DFT results

Compound & Case & Theory & Remark & BE(Rh 3d5/2) relative to the Fermi edge with single-line experimental calibration [eV] & Rh 3d5/2 binding energy shift relative to the substrate peak [eV] & Initial-state component of the Rh 3d5/2 binding energy shift with respect to the substrate line [eV] & Final-state contribution to the Rh 3d5/2 core-level shift relative to the substrate peak [eV] \\
\hline
bare Rh(111) surface & surface Rh atom (bonded to 9 Rh, and to C and Co of the adsorbate; 0.2 Å above the adsorbate-free surface's top heavy atom; one of 2 alike) beside reacted Co(CO)3(NO) (split into C2CoNO3 (on Rh) and CO (on Rh)), θ = 1.01 nm⁻² & r²SCAN ΔSCF on r²SCAN+rVV10 geometries & its lab check passed, but had no case like this; other products may be lower & 307.39 & 0.17 & -0.10 & 0.27 \\